Simulation summary

At the r²SCAN on r²SCAN+rVV10 geometries level, reacted AsH3 (split into AsH2 (on Ga) and H (on O)) on bare β-Ga2O3(010) (coverage 0.73 per nm²) (remark: the surface is metastable, as it has a lower form; other products may be lower) shows an adsorbate-induced VL shift vs. the surface before adsorption of -0.57 eV.
At the r²SCAN on r²SCAN+rVV10 geometries level, intact adsorbed HCOOH on hydroxylated (111) surface of bixbyite-type In2O3 with a bridging OH coverage of 3.4 nm⁻² (adsorbate coverage of 0.56 per nm²) (remark: at best metastable, as a reacted form is lower) shows an adsorbate-induced VL shift vs. the surface before adsorption of 0.28 eV.
At the r²SCAN on r²SCAN+rVV10 geometries level, reacted O3 (split into H2NO (with NH2 from the slab, with no bond to the surface) and O2 (on Ga)) on (NH2 + H)/GaN(10-10) (one Ga-NH2 bond per top Ga, one N-H bond per top N) (adsorbate coverage of 1.01 per nm²) (remark: other products may be lower) shows an adsorbate-induced VL shift vs. the surface before adsorption of 0.11 eV.
At the r²SCAN on r²SCAN+rVV10 geometries level, reacted WF6 (split into F5OW (with O from the slab, with no bond to the surface) and F (on Mg)) on hydroxylated MgO(111), with 13.1 bridging OH per nm² (coverage 1.09 per nm²) (remark: other products may be lower) shows an adsorbate-induced VL shift vs. the surface before adsorption of 3.30 eV.
According to r²SCAN on r²SCAN+rVV10 geometries, intact adsorbed TaF5 on a-HfO2 (6.7 OH/nm²) (adsorbate coverage of 0.84 per nm²) (remark: one small patch, and a learned potential made the glass) has an adsorbate-induced VL shift vs. the surface before adsorption of 0.96 eV.
According to r²SCAN on r²SCAN+rVV10 geometries, the adsorbed product of the step H2 → H* + H* (H2 dissociates at a bond to H) on bare GaAs(110) (coverage 0.74 per nm²) (remark: the product may have lower forms) has an adsorbate-induced VL shift vs. the surface before adsorption of -0.02 eV.
At the r²SCAN on r²SCAN+rVV10 geometries level, intact adsorbed SiHCl3 on adsorbate-free β-Si3N4(0001) (adsorbate coverage of 0.67 per nm²) (remark: the surface is metastable, as it has a lower form; at best metastable, as a reacted form is lower) shows an adsorbate-induced VL shift vs. the surface before adsorption of -0.67 eV.
At the r²SCAN on r²SCAN+rVV10 geometries level, the adsorbed product of the step O-H* + AlMe3 → O-AlMe2* + CH4 on Si0.5Ge0.5(100), with OH on each dimer's Si and H on its Ge, on alternate sides of the row (coverage 0.82 per nm²) (remark: one random arrangement of the alloy; the product may have lower forms) shows an adsorbate-induced VL shift vs. the surface before adsorption of -0.10 eV.
According to r²SCAN on r²SCAN+rVV10 geometries, reacted EtSH (split into C2H5S (on Al) and H (on O)) on bare amorphous Al2O3 (coverage 0.90 per nm²) (remark: one small patch, and a learned potential made the glass; other products may be lower) has an adsorbate-induced VL shift vs. the surface before adsorption of 0.01 eV.
At the r²SCAN on r²SCAN+rVV10 geometries level, reacted SiMe3(NMe2) (turned into C5H16NSi (with H from the slab, with no bond to the surface)) on zinc-blende ZnS(110) with one H2S per top-layer Zn, one third dissociated to SH + H (adsorbate coverage of 0.82 per nm²) (remark: the surface is metastable, as it has a lower form; other products may be lower) shows an adsorbate-induced VL shift vs. the surface before adsorption of -1.55 eV.
According to r²SCAN on r²SCAN+rVV10 geometries, intact adsorbed Hf(MeCp)2Me(OMe) on amorphous SiO2 with 4.1 Si-CH3 per nm² (coverage 0.69 per nm²) (remark: one small patch, and a learned potential made the glass) has an adsorbate-induced VL shift vs. the surface before adsorption of 0.20 eV.
At the r²SCAN on r²SCAN+rVV10 geometries level, intact adsorbed Hf(NMe2)4 on clean AlN(10-10) surface (adsorbate coverage of 0.59 per nm²) (remark: partly dissociated, with a bond stretched by over 18%) shows an adsorbate-induced VL shift vs. the surface before adsorption of -0.86 eV.